Calculated properties

* HfTi3Si2Ge2 (Pm), Ta substituting for Ti (site 3 of 3), 8.33% Ta: PBE (remark: doubtful: the average over energy may be far from the value at the Fermi level itself, and can even change the other way) density of states within about 0.4 eV of the Fermi energy 0.469 states/eV per atom
* In3Ga3Se2Te4 (No. 8), Sb-on-Te substitution (site 2 of 4), 1 of 12 replaced: r²SCAN+D3(BJ) unit-cell parameter a 17.96 Å, length of lattice vector b 4.110 Å, unit-cell edge length c 10.59 Å, average distance from the dopant site to its 3 nearest neighbors 2.726 Å, volumetric strain based on volume per atom -1.329 %
* indium gallium sulfide InGaS2 (No. 160), two-dimensional structure, 2 ML: PBE0@PBE calculated E_g 2.86 eV
* InAlSSe (No. 6): HSE06+D3(BJ) calculated E_g 1.86 eV
* TaRu2Al intermetallic (No. 123): MACE-MPA-0 (machine-learned potential) formation energy -0.67 eV per atom
* rock-salt BaO (Fm-3m), Sr substituting for Ba, 1 in 16: HSE06@PBE calculated max. energy gap near E_F 3.542 eV, calculated E_gap (HOMO-LUMO) 3.542 eV [observed: undoped BaO (Fm-3m): band gap 3.8 eV]
* mercury gallium aluminum oxide HgGaAlO4 (No. 160): PBEsol softest optical mode frequency at q = 0 (negative if unstable) 27.65 cm⁻¹
* tantalum tungsten rhenium sulfide Ta2WReS8 (No. 25), neutral S vacancy (next to 2 Ta and 1 W), relative to the pure elements, supercell of 24 atoms: PBE+D3(BJ) formation energy 3.29 eV